CsCu5Se3 in Pmma, No. 51, (100) face, 14.9 Å film; HSE06 hybrid DFT; electron affinity: 3.9 eV
LaAu2GaSn in P4/nmm; DFT-LDA (remark: doubtful: it includes the strain energy of another functional's geometry); E_form: -0.7 eV per atom
AuCoS2 in R-3m, No. 166, (10-10) face, 5.7 Å film; DFT (PBEsol); surface energy γ: 1.1 J/m^2
Zr2WMoS8 in Pmm2, No. 25, neutral S vacancy (V_S) (next to 2 Mo and 1 Zr), 24-atom cell, from the pure elements; r2SCAN+D3(BJ); formation energy: 2.5 eV
CuNiO2 in C2/m, No. 12; DFT (PBEsol) (remark: doubtful: it relaxed to a cell whose proportions differ from the given one's by over 8%); mean atomic volume: 10 Å^3/atom
Y3AgIn5 in P31m, neutral In vacancy (9-fold site), 27-atom cell, from the pure elements; HSE06 hybrid DFT (remark: doubtful: it includes the strain energy of another functional's geometry); formation energy: 1.2 eV
CdZnO2 in Pna2_1, No. 33, (010) face, 3.4 Å film; r2SCAN meta-GGA; calculated minimum direct band gap: 2.477 eV
SrScAs in I4/mmm, No. 139; MACE-MPA-0 (machine-learned potential); elastic modulus C44: 27.33 GPa; νH: 0.196; isotropic aggregate VP: 3.866 km/s; transverse elastic wave velocity in the polycrystal: 2.377 km/s; Debye temperature ΘD from the average sound velocity: 261.7 K
KH2NiPO5 in Pmn21, (100) surface, 5.5 Å film; DFT (PBEsol); ionization potential: 4.9 eV
Nb2Co7 in C2/m, No. 12; DFT (PBEsol); bulk modulus B: 235 GPa
CaCl2 in P42/mnm, (101) surface, 3.5 Å film; DFT (PBEsol); electron affinity: 2.2 eV
Mn2Fe3Co2 in C2/m, No. 12; MEAM (force field); mean atomic volume: 12 Å^3/atom
In4GaAl3N8 in Cm, No. 8, neutral N vacancy (V_N) (site 3 of 8), 32-atom cell; r2SCAN meta-GGA; mean radial displacement of the defect's first coordination shell (positive outward): 0.086 Å; maximum host-atom displacement Δr_max: 0.338 Å
Ba2SrIn in P4mm, No. 99, neutral C interstitial (C_i), 32-atom cell, from the pure elements; HSE06 hybrid DFT (remark: doubtful: it includes the strain energy of another functional's geometry); formation energy: 1.1 eV
AuAg2In in P4/mmm, No. 123, neutral Ne interstitial (Ne_i), 32-atom cell, from the pure elements; GAM (remark: doubtful: it includes the strain energy of another functional's geometry); formation energy: 5.4 eV
Zn3S2Se in P31m, No. 157, (10-10) face, 11.5 Å film; DFT (PBEsol); ionization potential: 6.0 eV
TaSe2H in R3m, sheet, 2 layers; LAK; electron affinity: 3.6 eV
Mn2AlO6, thin (10-10)-oriented layer, about 8 Å thick (on the ordered crystal's own axes), with Zn for the outermost Mn; EV93 (remark: doubtful); WF: 5.7 eV
ScTaCo2Bi2 in Pmn2_1, No. 31, (100) face, 8.6 Å film; HSE06 hybrid DFT; calculated minimum direct band gap: 0.692 eV
Sn7Ge9 in P1, No. 1, Al-for-Ge substitution (Al_Ge) (site 9 of 9), 1 in 18; r2SCAN meta-GGA; calculated energy separation between the highest filled and lowest empty states: 0.000 eV
Hf2ZrTaSe8 in Pm, No. 6; r2SCAN+D3(BJ); mean interlayer distance: 6.199 Å
Pb2Sn8Se5Te5 in P1, No. 1, neutral antisite Sn on the Pb sublattice (Sn_Pb) (next to 6 Se), 40-atom cell, from the pure elements; SevenNet-l3i5 (machine-learned potential); formation energy: 0.3 eV
ilmenite NiTiO3 in R-3, No. 148; HSE06 hybrid DFT (remark: not the ground state); calculated band gap: 4.1 eV
VWCo2Ge2 in Pmn2_1, No. 31; SOGGA; D(E) averaged from about 0.4 eV below to about 0.4 eV above EF: 0.785 states/eV per atom
Hf3ZrCo4 in R-3m; r2SCAN meta-GGA; D(E) averaged from about 0.4 eV below to about 0.4 eV above EF: 0.468 states/eV per atom; spin polarization near the Fermi level: 63.47 %; maximum spin magnetic moment on a single atom: 1.441 Bohr magnetons
MgPt3O6 in Cmmm, No. 65, Be-for-Mg substitution (Be_Mg), 1 in 4; r2SCAN meta-GGA; substitution energy: 2.3 eV
InGaAlP3 in Cc, No. 9, (010) face, 17.8 Å film; DFT-LDA; electron affinity: 4.3 eV
Co2Ni2GeSi3 in Fmm2, (110) surface, 11.0 Å film; HISS (remark: doubtful); WF: 4.7 eV
Y4SnN2S in P-6m2, No. 187, neutral N vacancy (V_N), 32-atom cell; mBEEF; D(E) averaged from about 0.4 eV below to about 0.4 eV above EF: 0.384 states/eV per atom
CuIn2AsSe2 in I-4m2, No. 119, (100) face, 8.4 Å film; r2SCAN+D4; electron affinity: 4.4 eV
BaAu2SnSb in I-4m2, No. 119, (100) face, 9.4 Å film; HSE06 hybrid DFT; WF: 3.7 eV
YGeS in I4/mmm, No. 139, (100) face, 3.7 Å film; rev-vdW-DF2; D(E) averaged from about 0.2 eV below to about 0.2 eV above EF: 0.719 states/eV per atom